DFT results

Compound, Space group, Theory, Frequency of the lowest Γ-point optical mode (negative values denote imaginary frequencies) [1/cm]
intermetallic Au2Zn, I4/mmm, GGA-PBEsol, 70.03